orthorhombic La16As2O16Te3Se2 in Immm, no. 71 by r2SCAN+rVV10 with the gap of HSE06, with independent particles => optical constant k of the film at 193 nm 1.17, film refractive index at 193 nm 2.19
orthorhombic hafnium disilicide(100) in Fddd, no. 70 by r2SCAN => WF 4.0 eV [measured: HfSi2 (Cmcm): work function 4.51 eV (298 K)]
rhombohedral MgWMoN4(11-20) in R3m, no. 160 by r2SCAN => surface energy 3.6 J/m^2
orthorhombic Fe2F7 in Imma, no. 74, temperature: 300 by Boltzmann equation in the hybrid HSE06 => average phonon broadening relative to mode frequency at 300 K from the BTE with the HSE06 hybrid functional 10.35 %